Compound; Case; Functional; Remark; Quadrupole interaction constant C_Q of the ⁷¹Ga nucleus [MHz]
InGaZnO₄ in the amorphous phase; Ga atom (bonded to 4 O at 1.81 to 1.92 Å), defect-free, quenched sample 2; LAK on r²SCAN geometries; "such values missed their lab check; a learned potential made the glass"; -16.4